DFT results

- triclinic Sn5Ni3Li4O16 (#1): r2SCAN+U shear modulus 70 GPa, Young's modulus 180 GPa
- trigonal K3BrCl2(10-11) (#164): r2SCAN surface energy 0.2 J/m2